First-principles data

Compound & Symmetry & System & Theory & Remark & Result \\
\hline
melilite-type Sr$_{2}$MnGe$_{2}$O$_{7}$ & - & P dopant on an O site (P$_{\mathrm{O}}$) (site 2 of 3), 1 in 28 & r2SCAN+rVV10 & doubtful: it includes the strain energy of another functional's geometry & substitutional energy 4.7 eV \\
SrZn2Sn2 & P21/m & - & PET-OMAD-S (machine-learned potential) & - & formation energy from the elements -0.4 eV atom⁻¹ \\